DFT results

When orthorhombic NbNBr2 (space group Cmcm) is calculated with r²SCAN+D4, the cell volume per atom is 30.6 Å³/atom.